PET-OMat-S (machine-learned potential) run on MnAgO2 (R-3m) (remark: doubtful: it relaxed to a cell whose proportions differ from the given one's by over 8%) finished: volume per atom = 13.0 Å³/atom
MACE-MPA-0+D3(BJ) (machine-learned potential) run on GaInPSb (P3m1), (0001) biaxial strain, ε = +1.2% finished: volume per atom = 27.7 Å³/atom